DFT results

Ba₃WO₆ (P1̄)
functional: r²SCAN
bulk modulus B: 84 GPa

ordered Sr₀.₆₂₅Ca₀.₃₇₅Te (R3̄m)
functional: r2SCAN+rVV10
bulk modulus B: 38 GPa

YbMgSi (Pnma)
functional: r²SCAN
bulk modulus B: 58 GPa

CaRuRhC2 (I-4m2)
functional: r²SCAN
bulk modulus B: 126 GPa

Sr₃LaMg₈ (R3m)
functional: r²SCAN
bulk modulus B: 30 GPa

wurtzite-derived Mg₂PN₃
functional: r²SCAN
bulk modulus B: 162 GPa

HgSnS (P3m1)
functional: r2SCAN+rVV10
bulk modulus B: 20 GPa

CaMn3N3 (P21/m)
functional: r²SCAN
bulk modulus B: 102 GPa

YBiSe (P4/nmm)
functional: r2SCAN+rVV10
bulk modulus B: 70 GPa

UOsB4 (Cmmm)
functional: r²SCAN
bulk modulus B: 251 GPa

SrMg₄Au₅ (P4/mmm)
functional: r²SCAN
bulk modulus B: 79 GPa

Y₃PSe₂ (Immm)
functional: r²SCAN
bulk modulus B: 84 GPa